DFT results

When the cadmium mercury oxide Cd5HgO6 in C2/m, monoclinic is calculated with hybrid DFT (HSE06), the cell volume per atom is 13.2 Å3/atom.